First-principles data

[GW (G0W0 from r2SCAN)] orthorhombic CsAgZnSe2 (Cmme, #67), same cell size and shape as CsAuZnSe2: calculated energy gap = 3.15 eV
[PET-OMat-S (machine-learned potential)] tetragonal Na3GaI4 (I4/mmm, #139), +1.5% strain applied along the [110] axis: strain energy per atom = 0.462 meV atom⁻¹, applied uniaxial stress (σ > 0 for tension) = 0.274 GPa
[LDA] tetragonal CoPt6Sn (P4/mmm, #123): average DOS within approximately ±0.2 eV of the Fermi level = 1.280 states/eV per atom, spin polarisation near the Fermi level = -40.06 %, maximum local spin moment = 2.081 Bohr magnetons
[PBEsol] orthorhombic Ru7Ag (Fmm2, #42): average DOS within approximately ±0.2 eV of the Fermi level = 1.066 states/eV per atom